Simulation summary

Crystal & Case & Functional & Remark & Result \\
\hline
substitutional Cl on the Se site in freestanding 2H-WSe2 monolayer & - & HSE06 hybrid DFT & such sites, shapes and spins missed their lab check & net spin moment (charge +1) 0.0 μB; distance from the Cl atom to its nearest neighbour, W (charge +1) 2.45 Å; Bader charge of the Cl atom (charge +1) -0.58 e; net spin moment (charge 0) 1 μB; distance from the Cl atom to its nearest neighbour, W (charge 0) 2.48 Å; Bader charge of the Cl atom (charge 0) -0.60 e \\
midpoint structure between the AbbA BccB and AbbA CaaC registries of R-stacked bilayer InSe & vertical pressure P_z = 1 GPa, site labels in bottom-up order, uppercase anions & r2SCAN+rVV10 & not checked against measurements & energy (enthalpy) relative to AbbA BccB stacking 30.34 meV per unit cell; interlayer spacing between the facing atomic planes 3.076 Å \\
amorphous In-Zn oxide (In:Zn = 1:3) & O atom (bonded to 4 Zn; 2.66 Å from the defect) at interstitial H (charge -1; as H on metal; nearest metals Zn at 1.7 Å, In at 1.9 Å, Zn at 2.6 Å, Zn at 2.8 Å and Zn at 3.2 Å) & r2SCAN meta-GGA & not checked against measurements; a learned potential made the glass; usually not the lowest form at this charge; without the cell's charged background, about 0.2 eV higher per unit of positive charge; with the core hole its sign may differ & initial-state O 1s binding-energy shift (relative to its element's mean in the defect-free film) -0.15 eV; initial-state O 1s binding-energy shift (relative to the same atom without the defect) -0.05 eV \\
SiMe2(NMe2)2 adsorbed on bare Ta(110) & non-dissociative adsorption, θ = 0.81 nm⁻² & r2SCAN+rVV10 & at best metastable, as a reacted form is lower in r2SCAN+rVV10 & deformation energy of the surface 0.59 eV; deformation energy of the adsorbate 0.88 eV; interaction energy of the deformed adsorbate and surface -3.24 eV; nonlocal dispersion term of the adsorption energy -0.84 eV \\